Computed values

When CGe2Si2Sn [No. 156] is calculated with r²SCAN, the calculated E_gap is 0.0 eV.
When tungsten sulfoselenide [No. 187] is calculated with PET-MAD-S 1.6+D3(BJ) (machine-learned potential), the ΔH_f is -0.8 eV per atom.